a mean-field microkinetic model on rev-vdW-DF2 (worse than guessing on published processes) predicts that thermal ALD of TiSi on TiSi(210) with Si termination (lattice axes b < c < a), Ti(C6H6)2 then SiCl4 then H2 (doses: 10 Pa for 2 s then 100 Pa for 10 s then 100 Pa for 10 s, with 5 s purges) (remark: this model missed its lab check; the model has no sink for the precursor's carbon, so any that stays limits growth; some by-products' volatility is assumed; no growth of TiSi, with solid TiC favoured; that may be false, as this functional puts deposition too far uphill; not yet steady) has a net growth per cycle (GPC) of Si at 200 °C of 0.00 atoms/nm² and a net growth per cycle (GPC) of Ti at 200 °C of 0.00 atoms/nm².
HSE06 gives Ta on Hf's site next to a vacancy of O in HfZrO4 in Pc (an ordered alloy, in its lowest form at each charge) (remark: its two charges lie on unlike sites or axes; not checked against measurements) a CTL (+3/+1) referenced to the valence band edge, cell volume changed hydrostatically by -1.5% of 3.497 eV, a CTL (+3/+1) referenced to the valence band edge, cell volume changed hydrostatically by +1.5% of 3.609 eV, a (+3/+1) charge transition level above the VBM at -2% biaxial strain in the (001) plane of 3.419 eV, a (+3/+1) charge transition level above the VBM at +2% biaxial strain in the (001) plane of 3.694 eV, a (+3/+1) charge transition level above the VBM at -1% strain under uniaxial stress along [100] of 3.522 eV and a (+3/+1) charge transition level above the VBM at +1% strain under uniaxial stress along [100] of 3.586 eV.
RPBE//rev-vdW-DF2 predicts that CH3CH2C adsorbed on Si/Ti-terminated Ti5Si3(0001) (remark: the same calculation in rev-vdW-DF2 missed its lab check; the program warned about an electronic state) has a formation energy relative to CH4(g) and H2(g) of 2.32 eV.
PBEsol gives the band of the Co-C stretch of CH bonded to two C and Co (mixed with the motion of the slab's own bonds; one mode per cell) at the reacting site after the step aniline → NHPh* + H* (aniline dissociates at a bond to H) on pristine Co(0001) (slab model with a cell area of 0.8 nm²) (remark: not checked against measurements; the product may have lower forms) a surface-normal component of the infrared intensity per cell of 0.6 km/mol.
HSE06 ΔSCF on r2SCAN geometries gives an In atom (neighbours O at 2.07, 2.16, 2.21 and 2.52 Å; H at 1.76 Å; nearest metal Ga at 3.08 Å; 1.76 Å from the defect) at an O vacancy holding one H (charge +1; as H on metal; the missing O was bonded to 2 In and 1 Zn; nearest metals In at 2.1 Å, Zn at 2.5 Å, Zn at 2.6 Å, In at 2.7 Å and Zn at 3.2 Å) in amorphous phase of In-Ga-Zn-O with 2:1:2 cation stoichiometry (remark: not checked against measurements; a learned potential made the glass; without the cell's charged background, about 0.2 eV higher per unit of positive charge) an In 3d XPS binding energy shift vs. the mean over In atoms in the defect-free film of 0.31 eV.
ωB97M-V/SMD//B3LYP-D4 predicts that the aqueous AlF2(H2O)-OAl(OH)2(H2O) + HCl reaction (Al–O cleavage, Al2O3 cluster model) (1 M pre-complexed etchant, +3 explicit H2O, new metal-ligand bond forms first) (remark: this method missed its lab check; the metal has fewer neighbors than in many solids, so may react far more easily than its film; the metal may hold too few waters; ωB97M-V's barriers on metals are below measured ones; forms with a further bridge, which can be much lower, were left out) has a free energy of activation ΔG_act (25 °C, max. rise from reactants or any prior minimum) of 62.3 kJ/mol and a decadic logarithm of the Eyring–Polanyi rate per bond in s⁻¹ at 25 °C with the pre-formed etchant complex at 1 mol dm⁻³ of 1.9.
TASK predicts that interstitial H near the interface of HfO2 on GaAs(110) (5.4 Å into the amorphous HfO2 from interface 1, the upper (110) face of GaAs against HfO2, bonded to 1 O at charge +1, bonded to 2 Hf at charge -1) (remark: one site in one model; the same calculation in HSE06 missed its lab check) has an energy of the +1/-1 transition level relative to the valence-band edge of GaAs of 0.10 eV.
TASK predicts that B replacing Si at a Si dangling bond with two C and one N back bonds near the 4H-SiC(11-20)/nitrided SiO2 interface (0.7 Å deep in the 4H-SiC, measured from interface 1) (remark: one site in one model; one charge is only metastable; the same calculation in HSE06 missed its lab check) has a thermodynamic transition level ε(0/-1) relative to the 4H-SiC valence band maximum of 3.28 eV and a thermodynamic transition level ε(-1/-2) relative to the 4H-SiC valence band maximum of 3.55 eV.
r2SCAN gives an O atom (bonded to 2 In and 2 Zn; 3.07 Å from the defect) at an O vacancy holding two H (charge +2; as one H on metal and a hydroxyl; the missing O was bonded to 1 In and 2 Zn; nearest metals Zn at 1.9 Å, Zn at 2.0 Å, In at 2.1 Å, In at 3.3 Å and Ga at 3.4 Å) in amorphous phase of In-Ga-Zn-O with 3:1:2 cation stoichiometry (remark: such values missed their lab check; a learned potential made the glass) a ¹⁷O QCC (C_Q) of 2.75 MHz and an EFG asymmetry parameter η of 0.69.
RPBE predicts that a single Co adatom on two layers of pseudomorphic Mo on Ru(0001) (remark: the same calculation in r2SCAN+rVV10 missed its lab check on metal adatoms; functionals disagree on its spin; the added element's arrangement is assumed) has an Ead, free-atom reference (negative for exothermic adsorption) of -3.806 eV.
PBEsol on HSE06 geometries predicts that the complex formed by a carbon-for-nitrogen substitution and an oxygen-for-nitrogen substitution in wurtzite AlN in P63mc, #186 (charge +1, spin 1/2, about C1 symmetry, nucleus: Al with 2 N at 1.86 to 1.87 Å, 1 C at 1.91 Å and 1 O at 1.96 Å, 1.91 Å from the atom with the most spin) has a ²⁷Al quadrupolar coupling constant of 15.4 MHz and an integrated spin magnetization in the atom's Voronoi volume of 0.004 electrons.
r2SCAN with a full core hole gives an O atom (neighbours Zn at 1.94 Å (which has 4 O), Zn at 1.96 Å (4 O), Zn at 1.97 Å (4 O), Zn at 1.99 Å (4 O)) in amorphous Ga-Zn oxide (Ga:Zn = 1:5) (defect-free, quenched sample 7, 1 eV broadening, energy scale calibrated to ZnO's measured peak) (remark: not checked against measurements; a learned potential made the glass) a peak absorption cross section at the oxygen K edge (1st peak out of 2) of 1.30 Mb and an O K-edge XANES peak height (absolute cross section, 2nd of 2 peaks) of 0.53 Mb.
rev-vdW-DF2 predicts that SiH3 on Si-terminated tetragonal MoSi2(112) with 4.0 PF3 nm⁻² preadsorbed (periodic surface cell of 1.24 square nanometres) (remark: the surface itself rearranges; the layer rearranges into a lower form than its reference; an adsorbed state may be short-lived; the layer has a lower arrangement that the search missed; the search may have missed a lower arrangement of the layer) has a shortest Si-Si bond length at the adsorbate/surface interface of 2.37 Å and a longest Si–H bond in the adsorbed species of 1.50 Å.
LAK on r2SCAN geometries predicts that a Ga atom (bonded to 5 O; 3.71 Å from the defect) at an O vacancy holding one H (charge +1; as H on metal; the missing O was bonded to 3 Ga; nearest metals Ga at 2.0 Å, Ga at 2.1 Å, Ga at 2.2 Å, In at 3.5 Å and In at 3.7 Å) in amorphous In-Ga oxide (In:Ga = 1:5) (remark: such values missed their lab check; a learned potential made the glass) has a ⁷¹Ga quadrupole coupling constant (C_Q) of 13.4 MHz.
rev-vdW-DF2 gives an ordered monolayer of the thiol C6H6S (R-SH → RS* + ½ H2, R = phenyl) on clean rhodium (111) surface (molecular coverage 4.6 nm⁻², 2 per periodic cell) a number of adsorbate–surface bonds averaged over the molecules of 3 per molecule and an average S–Rh bond length (molecule–surface) of 2.28 Å.
HSE06 ΔSCF on r2SCAN geometries predicts that an In atom (with a share of the trapped electrons; neighbours O at 2.02, 2.16 and 2.29 Å; nearest metal In at 2.89 Å; 2.79 Å from the defect) at interstitial H (charge -1; as a hydroxyl; nearest metals Zn at 2.6 Å, In at 2.6 Å, In at 2.7 Å, In at 2.8 Å and In at 2.8 Å) in amorphous In-Zn oxide (In:Zn = 5:1) (remark: not checked against measurements; a learned potential made the glass; it may ionize in a larger cell; metals trap two of the electrons, and in HSE06 such forms are almost never as stable as charge +1; includes a lasting rearrangement of the glass; without the cell's charged background, about 0.2 eV higher per unit of positive charge) has an In 3d XPS binding energy shift vs. the mean over In atoms in the defect-free film of -0.29 eV.